According to r2SCAN meta-GGA, SrPt2Ga in R-3m has an absorption of a small sphere in water (400 to 700 nm) of 23 μm²/μm³ and an absorption of a small sphere in water (700 to 1350 nm) of 4.3 μm²/μm³.

At the r2SCAN meta-GGA level, CuPt₃Ca₂ in #194 shows an absorption of a small sphere in water (400 to 700 nm) of 16 μm²/μm³ and an absorption of a small sphere in water (700 to 1350 nm) of 5.6 μm²/μm³.

At the r²SCAN+rVV10 level, Bi₄TiZr in #97 shows an absorption of a small sphere in water (400 to 700 nm) of 8.8 μm²/μm³ and an absorption of a small sphere in water (700 to 1350 nm) of 3.2 μm²/μm³.

At the r2SCAN meta-GGA level, In₃CuCa₃Si₂ in #189 shows an absorption of a small sphere in water (400 to 700 nm) of 14 μm²/μm³ and an absorption of a small sphere in water (700 to 1350 nm) of 3.8 μm²/μm³.

According to r2SCAN meta-GGA, GdFe2B2 in I4/mmm has an absorption of a small sphere in water (400 to 700 nm) of 15 μm²/μm³ and an absorption of a small sphere in water (700 to 1350 nm) of 5.4 μm²/μm³.

At the r2SCAN meta-GGA level, LaPt5Si3 in Cmcm shows an absorption of a small sphere in water (400 to 700 nm) of 15 μm²/μm³ and an absorption of a small sphere in water (700 to 1350 nm) of 5.7 μm²/μm³.

At the r2SCAN meta-GGA level, Ta3Mo in P4/nmm shows an absorption of a small sphere in water (400 to 700 nm) of 13 μm²/μm³ and an absorption of a small sphere in water (700 to 1350 nm) of 5.8 μm²/μm³.

According to r2SCAN meta-GGA, Ga₂AgCa in #62 has an absorption of a small sphere in water (400 to 700 nm) of 11 μm²/μm³ and an absorption of a small sphere in water (700 to 1350 nm) of 5.7 μm²/μm³.

At the r2SCAN meta-GGA level, Cu₃PdY₄ in #25 shows an absorption of a small sphere in water (400 to 700 nm) of 27 μm²/μm³ and an absorption of a small sphere in water (700 to 1350 nm) of 5.7 μm²/μm³.

According to r2SCAN meta-GGA, Zn₃AuNi₂ZrHf₂ in #38 has an absorption of a small sphere in water (400 to 700 nm) of 13 μm²/μm³ and an absorption of a small sphere in water (700 to 1350 nm) of 5.5 μm²/μm³.

According to r2SCAN meta-GGA, Pt₉ZrSc₂ in #123 has an absorption of a small sphere in water (400 to 700 nm) of 6.8 μm²/μm³ and an absorption of a small sphere in water (700 to 1350 nm) of 3.1 μm²/μm³.

According to r2SCAN meta-GGA, Zn in #194 has an absorption of a small sphere in water (400 to 700 nm) of 5.2 μm²/μm³ and an absorption of a small sphere in water (700 to 1350 nm) of 3.7 μm²/μm³.

At the r2SCAN meta-GGA level, RhNi₂Ti₂ in #127 shows an absorption of a small sphere in water (400 to 700 nm) of 9.1 μm²/μm³ and an absorption of a small sphere in water (700 to 1350 nm) of 4.3 μm²/μm³.

At the r2SCAN meta-GGA level, AuIr₂Sc₃ in #123 shows an absorption of a small sphere in water (400 to 700 nm) of 23 μm²/μm³ and an absorption of a small sphere in water (700 to 1350 nm) of 4.9 μm²/μm³.

According to r²SCAN+U, VO₂Te in #12 has an absorption of a small sphere in water (400 to 700 nm) of 28 μm²/μm³ and an absorption of a small sphere in water (700 to 1350 nm) of 4.2 μm²/μm³.

At the r2SCAN meta-GGA level, Al₂Cu₂Zr in #129 shows an absorption of a small sphere in water (400 to 700 nm) of 15 μm²/μm³ and an absorption of a small sphere in water (700 to 1350 nm) of 7.9 μm²/μm³.